| crystal | space group | case | method | remark | result |
|---|---|---|---|---|---|
| Ag2CrO2 | P-3m1, no. 164 | up-up-down spin configuration | LDA+U+SOC | - | density of states within about 0.4 eV of the Fermi level 0.450 states/eV per atom; largest spin moment on one atom 2.726 μB; largest orbital moment on one atom, in size 0.058 μB |
| Co4Ge4Nb3 | Immm, no. 71 | fixed Hf3Co4Ge4 cell | BEEF-vdW | - | density of states within about 0.4 eV of the Fermi level 0.826 states/eV per atom |
| HfMo2S8 | C2/m | - | LDA | - | density of states within about 0.4 eV of the Fermi level 0.259 states/eV per atom |
| Mg3Cu2Zn2P4 | P-3m1 | -1.6% uniaxial strain along [11-20] | HSE | - | density of states within about 0.4 eV of the Fermi level 0.030 states/eV per atom |
| Mo2Se8SnZr | P2/m, no. 10 | under an applied pressure of 4 GPa | SCAN+rVV10 | - | density of states within about 0.4 eV of the Fermi level 0.357 states/eV per atom |
| CoGe4 | P3121 | - | BEEF-vdW | - | density of states within about 0.4 eV of the Fermi level 0.302 states/eV per atom |
| Ni2Pd7SbSn2 | P-3m1, no. 164 | under an applied pressure of 8 GPa | GGA-PBEsol | - | density of states within about 0.4 eV of the Fermi level 0.502 states/eV per atom |
| Ba6Bi3O2 | I4/mmm, no. 139 | - | r2SCAN+rVV10 | - | density of states within about 0.4 eV of the Fermi level 0.671 states/eV per atom |
| dicobalt phosphide | I4/mmm, no. 139 | - | HSEsol | doubtful | density of states within about 0.4 eV of the Fermi level 0.273 states/eV per atom |
| MgRh4TiZn2 | P4/mmm, no. 123 | P4/mmm-type order, 100% pairs of dissimilar atoms | HSE | - | density of states within about 0.4 eV of the Fermi level 0.293 states/eV per atom |
| SeTe7Ti4 | Pm, no. 6 | fixed Mo4SeTe7 cell | vdW-DF-cx | - | density of states within about 0.4 eV of the Fermi level 0.743 states/eV per atom |
| CrN6Zr5 | C2/m, no. 12 | fixed Ti5CrN6 cell | vdW-DF2 | - | density of states within about 0.4 eV of the Fermi level 0.446 states/eV per atom |
| Ag4Bi3Cd4Sb | I4mm, no. 107 | - | HSE | - | density of states within about 0.4 eV of the Fermi level 0.282 states/eV per atom |
| Ge5In2Sn3Sr4Zn6 | Fmm2, no. 42 | fixed Sr4In2Au6Sn3Ge5 cell | HSE | doubtful | density of states within about 0.4 eV of the Fermi level 0.262 states/eV per atom |
| O8Ta3 | Pmma, no. 51 | [010] axis strained by +1.5%, remaining dimensions unchanged | HSE | - | density of states within about 0.4 eV of the Fermi level 0.331 states/eV per atom; energy relative to the unstrained cell 5.916 meV/atom; uniaxial stress, positive in tension 9.218 GPa |
| elemental silicon | Cmcm, no. 63 | - | LDA | doubtful | density of states within about 0.4 eV of the Fermi level 0.379 states/eV per atom |